Simulation summary

Within ωB97X-D3(BJ), the reactant complex for gas-phase oxidative addition of NH3 to Pt(CH3)2(CO) to give PtH(CH3)2(NH2)(CO) (spin singlet) is found to have an entropy at 298 K and 1 bar relative to the separated reactants of -149.0 J/(mol K) and a total Hirshfeld charge on the first reactant's atoms of -0.23 e. Within ωB97X-D3(BJ), the entrance-channel complex of the gas-phase Ga(C2H5)3 + AlCl3 → Ga(C2H5)2Cl + Al(C2H5)Cl2 exchange reaction (spin singlet) is found to have an entropy at 298 K and 1 bar relative to the separated reactants of -175.5 J/(mol K), a C-Al distance (additional bond between the two reactants) of 2.35 Å, a C-Al Mayer bond order (additional bond between the two reactants) of 0.31, a H-Al distance (additional bond between the two reactants) of 2.00 Å, a H-Al Mayer bond order (additional bond between the two reactants) of 0.16 and a total Hirshfeld charge on the first reactant's atoms of 0.06 e. Within ωB97X-D3(BJ), the reactant complex of the gas-phase reaction Hf(CH3O)(MeCp)2(CH3) + B(OH)(OSiH3)2 → Hf(OB(OSiH3)2)(CH3O)(MeCp)(CH3) + MeCpH (singlet; second reactant: a molecular model of boron's hydroxyl; surface modeled: silica; MeCpH: 1-methylcyclopentadiene) is found to have an entropy at 298 K and 1 bar relative to the separated reactants of -242.2 J/(mol K), a O-B distance (additional bond between the two reactants) of 1.50 Å, a O-B Mayer bond order (additional bond between the two reactants) of 0.79 and a total Hirshfeld charge on the first reactant's atoms of 0.25 e. Within ωB97X-D3(BJ), the product complex of the gas-phase silylation NiCp2 + SiH4 → Ni(SiH3)Cp + CpH (2S+1 = 3) is found to have an entropy at 298 K and 1 bar relative to the separated reactants of -100.2 J/(mol K), a total Hirshfeld charge on the first reactant's atoms of 0.19 e and a net spin population on the first reactant's atoms of 1.86. the reactant complex of the gas-phase silylation RhCl(CO)2 + Si2Cl6 → Rh(SiCl3)(CO)2 + SiCl4 (singlet) was studied in ωB97X-D3(BJ), where its entropy at 298 K and 1 bar relative to the separated reactants equals -180.4 J/(mol K), its Rh-Cl distance (additional bond between the two reactants) equals 2.43 Å, its Rh-Cl Mayer bond order (additional bond between the two reactants) equals 0.39, its Cl-Si distance (additional bond between the two reactants) equals 2.97 Å, its Cl-Si Mayer bond order (additional bond between the two reactants) equals 0.18 and its total Hirshfeld charge on the first reactant's atoms equals -0.05 e. an intermediate of the gas-phase ligand exchange Nb(CH3O)5 + AlH3 → NbH(CH3O)4 + AlH2(CH3O) (singlet, with both the old and the new bonds) was studied in ωB97X-D3(BJ), where its entropy at 298 K and 1 bar relative to the separated reactants equals -169.2 J/(mol K), its Nb-Al distance (additional bond between the two reactants) equals 2.95 Å, its Nb-Al Mayer bond order (additional bond between the two reactants) equals 0.23 and its total Hirshfeld charge on the first reactant's atoms equals 0.16 e. the Al(CH3)3···Si(O)(OSiH3)2 pre-reactive complex leading to Al(OSi(CH3)(OSiH3)2)(CH3)2 in the gas phase (singlet; second reactant: a molecular model of a silanone, which is an Si=O; surface modeled: silica) was studied in ωB97X-D3(BJ), where its entropy at 298 K and 1 bar relative to the separated reactants equals -173.9 J/(mol K), its Al-H distance (additional bond between the two reactants) equals 2.09 Å, its Al-H Mayer bond order (additional bond between the two reactants) equals 0.15 and its total Hirshfeld charge on the first reactant's atoms equals -0.02 e. Within ωB97X-D3(BJ), the entrance complex for the PtCl(CO)2 + SiH3Cl abstraction channel of the gas-phase PtCl2(CO)2 + SiH3 reaction (doublet state) is found to have an entropy at 298 K and 1 bar relative to the separated reactants of -129.0 J/(mol K), a Pt-Si distance (additional bond between the two reactants) of 2.36 Å, a Pt-Si Mayer bond order (additional bond between the two reactants) of 0.81, a total Hirshfeld charge on the first reactant's atoms of 0.02 e and a net spin population on the first reactant's atoms of 0.97. Within ωB97X-D3(BJ), the reactant complex for MoOF4 + cyclo[OSiH2OSiH2OSiH2OSiH2] → MoO(OSiH2OSiH2OSiH2OSiH2F)F3 in the gas phase (singlet; second reactant: a molecular model of a siloxane ring of four Si; surface modeled: silica) is found to have an entropy at 298 K and 1 bar relative to the separated reactants of -188.1 J/(mol K) and a total Hirshfeld charge on the first reactant's atoms of 0.00 e. the complex of Ta(C2H5)Br4 with Zn(C2H5)Br formed when TaBr5 and Zn(C2H5)2 exchange ligands in the gas phase (spin singlet) was studied in ωB97X-D3(BJ), where its entropy at 298 K and 1 bar relative to the separated reactants equals -171.4 J/(mol K), its Br-Zn distance (shorter additional bond between the two reactants) equals 2.54 Å, its Br-Zn Mayer bond order (shorter additional bond between the two reactants) equals 0.41, its Br-Zn distance (longer additional bond between the two reactants) equals 2.57 Å, its Br-Zn Mayer bond order (longer additional bond between the two reactants) equals 0.36 and its total Hirshfeld charge on the first reactant's atoms equals -0.05 e. the reactant complex of the gas-phase reaction Al(CH3CH(CH3)O)(CH3)2 + cyclo[CH2SiH2CH2SiH2] → Al(CH2SiH2CH2SiH2CH3)(CH3CH(CH3)O)(CH3) (singlet; second reactant: a molecular model of a carbosilane ring of two Si; surface modeled: a low-k organosilicate) was studied in ωB97X-D3(BJ), where its entropy at 298 K and 1 bar relative to the separated reactants equals -189.4 J/(mol K), its Al-H distance (additional bond between the two reactants) equals 1.98 Å, its Al-H Mayer bond order (additional bond between the two reactants) equals 0.18 and its total Hirshfeld charge on the first reactant's atoms equals -0.10 e. Within ωB97X-D3(BJ), the product complex for the gas-phase abstraction reaction MoO2Cl2 + H → MoO2Cl + HCl (doublet state) is found to have an entropy at 298 K and 1 bar relative to the separated reactants of -77.9 J/(mol K), a total Hirshfeld charge on the first reactant's atoms of -0.16 e and a net spin population on the first reactant's atoms of 0.98. Within ωB97X-D3(BJ), the reactant complex of the gas-phase oxidative addition W(CO)5 + SiH2Cl2 → W(SiH2Cl)Cl(CO)5 (singlet) is found to have an entropy at 298 K and 1 bar relative to the separated reactants of -166.8 J/(mol K), a W-H distance (additional bond between the two reactants) of 1.78 Å, a W-H Mayer bond order (additional bond between the two reactants) of 0.47 and a total Hirshfeld charge on the first reactant's atoms of 0.14 e. an intermediate in the gas-phase exchange of ligands between ReCl5 and AlH3 to give ReHCl4 and AlH2Cl (triplet, with both the old and the new bonds, off the path) was studied in ωB97X-D3(BJ), where its entropy at 298 K and 1 bar relative to the separated reactants equals -144.0 J/(mol K), its Re-Al distance (additional bond between the two reactants) equals 2.93 Å, its Re-Al Mayer bond order (additional bond between the two reactants) equals 0.22, its total Hirshfeld charge on the first reactant's atoms equals 0.01 e and its net spin population on the first reactant's atoms equals 1.98. Within ωB97X-D3(BJ), the reactant complex of the gas-phase ligand exchange WOCl4 + Al(N(CH3)2)3 → WO(N(CH3)2)Cl3 + Al(N(CH3)2)2Cl (singlet) is found to have an entropy at 298 K and 1 bar relative to the separated reactants of -195.9 J/(mol K), a O-Al distance (additional bond between the two reactants) of 1.89 Å, a O-Al Mayer bond order (additional bond between the two reactants) of 0.57 and a total Hirshfeld charge on the first reactant's atoms of -0.01 e. Within ωB97X-D3(BJ), the entrance complex for the Rh(PF3)2 + SiH3Cl abstraction channel of the gas-phase RhCl(PF3)2 + SiH3 reaction (doublet state) is found to have an entropy at 298 K and 1 bar relative to the separated reactants of -144.4 J/(mol K), a Rh-Si distance (additional bond between the two reactants) of 2.31 Å, a Rh-Si Mayer bond order (additional bond between the two reactants) of 0.97, a total Hirshfeld charge on the first reactant's atoms of 0.02 e and a net spin population on the first reactant's atoms of 0.96. Within ωB97X-D3(BJ), the reactant complex of the gas-phase ligand exchange ScCl3 + Zn(C2H5)2 → Sc(C2H5)Cl2 + Zn(C2H5)Cl (singlet) is found to have an entropy at 298 K and 1 bar relative to the separated reactants of -180.1 J/(mol K), a Sc-C distance (additional bond between the two reactants) of 2.68 Å, a Sc-C Mayer bond order (additional bond between the two reactants) of 0.15, a Cl-Zn distance (additional bond between the two reactants) of 2.69 Å, a Cl-Zn Mayer bond order (additional bond between the two reactants) of 0.20 and a total Hirshfeld charge on the first reactant's atoms of -0.22 e. an intermediate in the gas-phase exchange of ligands between Ni(CH2CHCH2)2 and AlCl3 to give Ni(CH2CHCH2)Cl and Al(CH2CHCH2)Cl2 (singlet state, old and new bonds both present) was studied in ωB97X-D3(BJ), where its entropy at 298 K and 1 bar relative to the separated reactants equals -163.0 J/(mol K) and its total Hirshfeld charge on the first reactant's atoms equals 0.23 e. Within ωB97X-D3(BJ), an intermediate in the gas-phase exchange of ligands between CuCl and AlH3 to give CuH and AlH2Cl (off-path singlet with both the original and the newly formed bonds) is found to have an entropy at 298 K and 1 bar relative to the separated reactants of -129.0 J/(mol K), a Cu-Al distance (additional bond between the two reactants) of 2.45 Å, a Cu-Al Mayer bond order (additional bond between the two reactants) of 0.33 and a total Hirshfeld charge on the first reactant's atoms of 0.19 e. Within ωB97X-D3(BJ), the post-reactive complex in the gas-phase abstraction reaction of MoOF4 with CH3 to give MoOF3 and CH3F (doublet state) is found to have an entropy at 298 K and 1 bar relative to the separated reactants of -108.9 J/(mol K), a total Hirshfeld charge on the first reactant's atoms of -0.26 e and a net spin population on the first reactant's atoms of 1.00. Within ωB97X-D3(BJ), the reactant complex of the gas-phase reaction Hf(CH3O)3Cp + SiH(NH2)3 → HfH(CH3O)2Cp + Si(NH2)3(OCH3) (singlet; second reactant: a molecular model of a hydride on nitride; surface modeled: silicon nitride) is found to have an entropy at 298 K and 1 bar relative to the separated reactants of -214.0 J/(mol K), a Hf-N distance (additional bond between the two reactants) of 2.42 Å, a Hf-N Mayer bond order (additional bond between the two reactants) of 0.35 and a total Hirshfeld charge on the first reactant's atoms of -0.13 e. Within ωB97X-D3(BJ), the reactant complex of the gas-phase reaction Hf(CH3O)3Cp + Si(OH)(NH2)3 → Hf(OSi(NH2)3)(CH3O)2Cp + CH3OH (singlet; second reactant: a molecular model of a silanol on nitride; surface modeled: silicon nitride) is found to have an entropy at 298 K and 1 bar relative to the separated reactants of -225.1 J/(mol K), a Hf-N distance (additional bond between the two reactants) of 2.44 Å, a Hf-N Mayer bond order (additional bond between the two reactants) of 0.34 and a total Hirshfeld charge on the first reactant's atoms of -0.09 e. Within ωB97X-D3(BJ), the reactant complex for gas-phase oxidative addition of HI to Mo(CO)5 to give MoHI(CO)5 (spin singlet) is found to have an entropy at 298 K and 1 bar relative to the separated reactants of -125.0 J/(mol K) and a total Hirshfeld charge on the first reactant's atoms of -0.21 e. Within ωB97X-D3(BJ), the post-reaction complex for the gas-phase silyl transfer ZrF4 + SiH4 → Zr(SiH3)F3 + HF (spin singlet) is found to have an entropy at 298 K and 1 bar relative to the separated reactants of -109.3 J/(mol K) and a total Hirshfeld charge on the first reactant's atoms of -0.09 e.